Cl₃LiSc (space group C2/c) | r²SCAN | calculated band gap Eg 0.8 eV
CaI₄Li₂ (space group I4̄), start: r²SCAN | G0W0 from r2SCAN | min. Eg^dir (G0W0, r2SCAN start) 6.49 eV | difference between the direct and fundamental band gaps (G0W0 from r2SCAN) 0.00 eV